DFT results

Calculations on Hg<sub>4</sub>Zn<sub>3</sub>Se<sub>2</sub>Te<sub>5</sub> (R3m) (+4.5% shear strain between [1-100] and [0001]) with DFT (PBEsol) yield a strain-induced change in total energy of 2.984 meV per atom and a shear component of the stress tensor of 0.707 GPa. Calculations on Hg<sub>4</sub>STe<sub>3</sub> (P-43m) (-1.5% biaxial strain in the (001) plane) with SevenNet-l3i5+D3(BJ) (machine-learned potential) yield a strain-induced change in total energy of 1.098 meV per atom and an average in-plane stress (tensile positive) of -0.357 GPa. Calculations on Pb<sub>4</sub>Bi<sub>4</sub>Se<sub>5</sub>Te<sub>5</sub> (Pm) (+2.4% biaxial strain in the (001) plane) with GFN1-xTB (tight binding) yield a strain-induced change in total energy of 6.437 meV per atom and an average in-plane stress (tensile positive) of 1.527 GPa. Calculations on BeMg2SeTe2 (Imm2) (+2.4% biaxial strain in the (010) plane, other dimensions held) with PET-OMat-S (machine-learned potential) yield a strain-induced change in total energy of 9.181 meV per atom and an average in-plane stress (tensile positive) of 2.086 GPa. With MACE-MPA-0 (machine-learned potential), we obtain for Ta<sub>2</sub>NiAs (P2<sub>1</sub>/m) (-1% biaxial strain in the (100) plane) a strain-induced change in total energy of 3.377 meV per atom and an average in-plane stress (tensile positive) of -3.528 GPa. Calculations on beta-Sn (I41/amd) (+1.2% uniaxial strain along [001]) with PET-OMat-S (machine-learned potential) yield a strain-induced change in total energy of 1.061 meV per atom and a longitudinal stress in uniaxial tension (+) or compression (−) of 0.955 GPa. With HSE06 hybrid DFT, we obtain for TaNbAs<sub>2</sub> (Imm2) (-2.4% biaxial strain in the (001) plane) a strain-induced change in total energy of 22.93 meV per atom and an average in-plane stress (tensile positive) of -8.452 GPa. With r2SCAN meta-GGA, we obtain for Cu5Ge (C2/m) (-3.6% biaxial strain in the (100) plane, other dimensions held) (remark: doubtful) a strain-induced change in total energy of 39.05 meV per atom.